| Crystal | Case | Theory | Remark | Nuclear quadrupole coupling constant C_Q of ¹⁷O [MHz] |
|---|---|---|---|---|
| InGaZnO₄ (amorphous, low density, 4.75 g/cm³) | O atom (bonded to 1 In and 2 Ga at 1.85 to 2.16 Å), quenched structure 3, no defects | LAK on r2SCAN geometries | such values missed their lab check; a learned potential made the glass | 4.54 |